Simulation summary

We ran r²SCAN on Nb3MnFe8 (space group R3m, No. 160) and found that its mean atoms-in-molecules (AIM) basin volume for Nb is 14.9 Å³, its mean atoms-in-molecules (AIM) basin volume for Mn is 12.9 Å³ and its mean atoms-in-molecules (AIM) basin volume for Fe is 12.9 Å³.